Mg4PdAg2Sn (R-3m), neutral Mg vacancy (14-fold site), 32-atom cell / r²SCAN / density of states N(E) averaged over approximately EF ± 0.4 eV: 0.284 states/eV per atom
Ba₂In₄SnZn₃ (P4̄m2), neutral antisite Zn on the In sublattice (site 2 of 3), 30-atom cell / r²SCAN / density of states N(E) averaged over approximately EF ± 0.4 eV: 0.364 states/eV per atom
TaW (P1̄), neutral N interstitial, 32-atom cell / GGA-PBEsol / density of states N(E) averaged over approximately EF ± 0.4 eV: 0.573 states/eV per atom
Rh₃SnSr₂ (R3̄m), Pb-on-Sn substitution, 1 in 4 / GGA-PBEsol / density of states N(E) averaged over approximately EF ± 0.4 eV: 0.677 states/eV per atom